First-principles data

Crystal; Case; Functional; Remark; Result
the aqueous cleavage of the Si-N bond of SiF3-NHSi(NH2)3 (a cluster model of silicon nitride) by water; 3 further explicit waters, in pure water, associative path; ωB97M-V/C-PCM//B3LYP-D4; "this method missed its lab check; the vibrations don't confirm a saddle"; free energy of the Si–O bond-forming transition state TS1 relative to the isolated reactants at 25 °C 26.7 kJ/mol
scission of the boron–oxygen bond of BF2-OSi(OH)3, a cluster model of borosilicate glass, by HF2⁻ accompanied by NH4⁺ in water; 1 M pre-complexed etchant, +3 explicit H2O, associative route; PBE0-D3(BJ)/SMD//B3LYP-D4; "this method missed its lab check; no saddle was found, so a constrained structure stands in for it"; "G(TS1) − G(separated reactants) for B–F bond formation with H transfer at 25 °C 7.7 kJ/mol; free energy of the third transition state (B-O bond breaking) with respect to the isolated reactants at 25 °C 49.2 kJ/mol"
hydrolysis of the Si–N bond in the silicon nitride cluster model SiF3-NHSiH3 by water in aqueous solution; neat H₂O, associative path, 6 added explicit H₂O; PBE0-D3(BJ)/SMD//B3LYP-D4; "this method missed its lab check; in ωB97M-V/SMD it lies below a neighboring minimum, so is no barrier from that side; the vibrations don't confirm a saddle"; G(TS1) − G(separated reactants) for Si–O bond formation with H transfer at 25 °C 25.6 kJ/mol
Si-O bond breaking by F⁻(aq) in SiO2 modeled as a Si(OH)F2-OSiH3 cluster; plus 4 explicit H2O, etchant conc. 1 M, proceeding associatively; PBE0-D3(BJ)/SMD//B3LYP-D4; "this method missed its lab check; in ωB97M-V/SMD it lies below a neighboring minimum, so is no barrier from that side; the vibrations don't confirm a saddle"; free energy of the Si–F bond-forming transition state TS1 relative to the isolated reactants at 25 °C 16.9 kJ/mol
Si-Si oxidation step for Si in HF/H2O2/H2O solution (cluster model: SiH(SiH3)F-SiH3); 3 additional explicit water molecules, 1 M preassociated etchant, stepwise oxidation; LC-ωPBE-D3(BJ)/SMD//B3LYP-D4; "this method missed its lab check; in ωB97M-V/SMD it lies below a neighboring minimum, so is no barrier from that side"; G(TS1) − G(separated reactants) for Si–O bond formation with H transfer at 25 °C 38.2 kJ/mol
Ge–H bond scission by NH2O⁻(aq) in the GeH(GeH3)2-H cluster model of germanium; plus 3 explicit H2O, etchant conc. 1 M, proceeding associatively; r²SCAN-D4/SMD//B3LYP-D4; "this method missed its lab check; no saddle was found, so a constrained structure stands in for it"; free energy of the Ge–O bond-forming transition state TS1 relative to the isolated reactants at 25 °C 67.7 kJ/mol
SiH2F-SiH3 + HF + H3O⁺ (aqueous Si–Si cleavage, Si cluster model); 1 M pre-complexed etchant, +3 explicit H2O, associative route; r²SCAN-D4/SMD//B3LYP-D4; "this method missed its lab check; in ωB97M-V/SMD it lies below a neighboring minimum, so is no barrier from that side"; G(TS1) − G(separated reactants) for Si–F bond formation with H transfer at 25 °C 43.6 kJ/mol
combined attack of H3PO4(aq) and H3O⁺(aq) that cleaves the Si–N bond in silicon nitride modeled as the cluster Si(NH2)2(OH)-NH2; 1 M pre-complexed etchant, +3 explicit H2O, associative route; LC-ωPBE-D3(BJ)/SMD//B3LYP-D4; "this method missed its lab check; no saddle was found, so a constrained structure stands in for it"; free energy of the Si–O bond-forming transition state TS1 relative to the isolated reactants at 25 °C -27.0 kJ/mol
aqueous cleavage of the Si-Si bond of SiH(OSiH3)(SiH3)-SiH3 (a cluster model of silicon's native oxide) by OH⁻ with N(CH3)4⁺; 1 M pre-complexed etchant, +3 explicit H2O, associative route; PBE0-D3(BJ)/SMD//B3LYP-D4; "this method missed its lab check; in ωB97M-V/SMD it lies below a neighboring minimum, so is no barrier from that side"; "G(TS1) − G(separated reactants) for Si–O bond formation with H transfer at 25 °C 27.5 kJ/mol; ΔG(separated reactants → H-transfer TS3) at 25 °C -2.8 kJ/mol"
the aqueous cleavage of the Si-O bond of SiF3-OSiH3 (a cluster model of SiO2) by OH⁻; 1 further explicit water, etchant at 1 mol/L, associative path; r²SCAN-D4/SMD//B3LYP-D4; "this method missed its lab check; no saddle was found, so a constrained structure stands in for it; with so few waters the separated reactants lie too high, so the etchant seems too reactive"; G(TS1) − G(separated reactants) for Si–O bond formation with H transfer at 25 °C 26.5 kJ/mol
the aqueous oxidation of the Si-Si bond of SiF3-SiH2SiH3 (a cluster model of silicon) by HO2⁻; 3 further explicit waters, etchant at 1 mol/L, multistep oxidation; DLPNO-CCSD(T)/CBS//B3LYP-D4 plus ωB97M-V/SMD solvation; "this method missed its lab check; no saddle was found, so a constrained structure stands in for it"; G(TS1) − G(separated reactants) for Si–O bond formation with H transfer at 25 °C 24.3 kJ/mol
hydrolysis of the Ge–O bond in the SiGe cluster model GeH(SiH3)2-OH by H2O in aqueous solution; neat H₂O, associative path, 3 added explicit H₂O; ωB97M-V/C-PCM//B3LYP-D4; "this method missed its lab check; in ωB97M-V/SMD it lies below a neighboring minimum, so is no barrier from that side"; "free energy of activation from the separated reactants to the first transition state at 25 °C (Ge–O bond formation with 2 hydrogen transfers) 103.0 kJ/mol; Gibbs energy change from the separated reactants to transition state 2 (Ge–O bond scission accompanied by 2 hydrogen transfers) at 25 °C 102.6 kJ/mol"